Calculated properties

r2SCAN meta-GGA gives a neutral Nb vacancy in LiNbO2 (R3m) (Nb-rich) a defect formation energy of 3.6 eV.
r2SCAN meta-GGA predicts that a V(O)[0] center in orthorhombic perovskite strontium stannate (Pnma) (oxygen-rich environment) has a defect formation energy of 4.7 eV.
r2SCAN meta-GGA predicts that a V(Ni)[0] center in Ni3Pt2 (P-1) (nickel-rich environment) has a defect formation energy of 1.3 eV.
r2SCAN+U gives a neutral O vacancy in Ag11V4O16 (P1) (O-rich) a defect formation energy of 2.8 eV.
r2SCAN meta-GGA gives a V(O)[0] center in Ba13Nb14O42 (P-1) (oxygen-rich environment) a defect formation energy of 6.7 eV.
r2SCAN meta-GGA gives a neutral N vacancy in Li2MgHfZrN4 (R3m) (N-rich) a defect formation energy of 4.1 eV.
r2SCAN+rVV10 predicts that a V(Te)[0] center in LiSr2BiTe (P6_3/mmc) (tellurium-rich environment) has a defect formation energy of 4.6 eV.
r2SCAN meta-GGA gives a neutral Se vacancy in PdPtSe2 (P21/c) (Se-rich) a defect formation energy of 3.3 eV.
r2SCAN meta-GGA gives a neutral O vacancy in HfAs2O7 (P21) (O-rich) a defect formation energy of 2.5 eV.
r2SCAN meta-GGA gives a neutral N vacancy in MnScHf3N5 (R3m) (N-rich) a defect formation energy of 3.1 eV.
r2SCAN meta-GGA gives a V(Mg)[0] center in Mg2Pt4Si (P4/mmm) (magnesium-rich environment) a defect formation energy of 1.9 eV.
r2SCAN+rVV10 predicts that a V(S)[0] center in ThMo6S8 (R-3) (sulfur-rich environment) has a defect formation energy of 3.7 eV.
r2SCAN meta-GGA predicts that a neutral O vacancy in MgHfGe3O9 (R-3) (O-rich) has a defect formation energy of 5.3 eV.
r2SCAN meta-GGA gives a V(N)[0] center in WC-type niobium nitride (nitrogen-rich environment) a defect formation energy of 4.7 eV.
r2SCAN meta-GGA gives a neutral O vacancy in InSiAsO6 (P-31c) (O-rich) a defect formation energy of 4.5 eV.
r2SCAN meta-GGA gives a V(O)[0] center in AcInO3 (P6_3cm) (oxygen-rich environment) a defect formation energy of 3.9 eV.
r2SCAN meta-GGA predicts that a V(O)[0] center in Mg4W3TeO16 (P2) (oxygen-rich environment) has a defect formation energy of 2.5 eV.
r2SCAN+U gives a V(Si)[0] center in johannsenite (CaMnSi2O6) (silicon-rich environment) a defect formation energy of 9.4 eV.
r2SCAN meta-GGA predicts that a neutral O vacancy in CaSc4O6 (Cmcm) (O-rich) has a defect formation energy of 6.6 eV.
r2SCAN+rVV10 gives a V(Te)[0] center in Y5As4Te (Immm) (tellurium-rich environment) a defect formation energy of 3.8 eV.
r2SCAN meta-GGA gives a V(Zr)[0] center in LiYZr15O30 (P1) (zirconium-rich environment) a defect formation energy of 0.0 eV.
r2SCAN meta-GGA gives a V(O)[0] center in Ba2ZrTaO6 (Fm-3m) (oxygen-rich environment) a defect formation energy of 7.0 eV.
r2SCAN+rVV10 predicts that a neutral Te vacancy in BaCaYCuTeSe3 (Cmc21) (Te-rich) has a defect formation energy of 4.1 eV.
r2SCAN meta-GGA gives a V(O)[0] center in magnesium orthotitanate (P4_122) (oxygen-rich environment) a defect formation energy of 6.5 eV.
r2SCAN meta-GGA predicts that a V(C)[0] center in PaCr4C4 (I4/m) (carbon-rich environment) has a defect formation energy of 1.7 eV.
r2SCAN meta-GGA gives a neutral Tl vacancy in TlAcW2O8 (I-4) (Tl-rich) a defect formation energy of 2.9 eV.
r2SCAN meta-GGA gives a V(Ni)[0] center in GdNi3 (P6_3/mmc) (nickel-rich environment) a defect formation energy of 0.9 eV.
r2SCAN meta-GGA predicts that a V(Te)[0] center in Li2Sr2Mg2SiTe3 (P-3m1) (tellurium-rich environment) has a defect formation energy of 4.3 eV.
r2SCAN meta-GGA gives a neutral O vacancy in La2GaAlO6 (R-3) (O-rich) a defect formation energy of 5.9 eV.
r2SCAN+rVV10 gives a V(O)[0] center in Li3BiMg2O6 (C2/m) (oxygen-rich environment) a defect formation energy of 2.9 eV.
r2SCAN meta-GGA predicts that a neutral Pt vacancy in Zr6PtSb2 (P-62m) (Pt-rich) has a defect formation energy of 3.7 eV.
r2SCAN meta-GGA gives a neutral O vacancy in Y2Ge2O7 (C2/m) (O-rich) a defect formation energy of 3.7 eV.